Simulation summary

When the reaction [CH3][N]1[SiH]2[N]([CH3])[C]12[CH3]* → cyclo[C(CH3)N(CH3)SiHN(CH3)]* on Co(0001) is calculated with harmonic transition-state theory on optB88-vdW//rev-vdW-DF2 (remark: the same calculation in rev-vdW-DF2 missed its lab check on barriers; it probably has a faster way to split; an earlier saddle may be higher; further bonds break past the saddle), the 200 °C forward rate constant, log10(k/s⁻¹) is 3.4, the 300 °C forward rate constant, log10(k/s⁻¹) is 4.4, the 400 °C forward rate constant, log10(k/s⁻¹) is 5.1, the log10(k_−1/s⁻¹), reverse step, T = 300 °C is 10.2 and the log10 of the reaction probability per incident gas molecule at 300 °C is 0.0.